| compound | symmetry | system | theory | remark | ΔE_sub [eV] |
|---|---|---|---|---|---|
| 6H-SiC | P63mc | Li substituting for Si (site 1 of 3), 1 in 24 | DFT-PBEsol | doubtful | 5.3 |